Calculated properties

1. V<sub>2</sub>Sb(PO<sub>4</sub>)<sub>3</sub> in C2/c, #15: r²SCAN+U shifted to the HSE06 gap onset of direct absorption at 1 per μm 3.26 eV, calculated onset above band gap 0.13 eV, onset of direct absorption at 10 per μm 4.20 eV, direct absorption at 589 nm 0.00 per μm, efficiency of an ideal solar cell 0.5 μm thick by direct absorption 1.5 %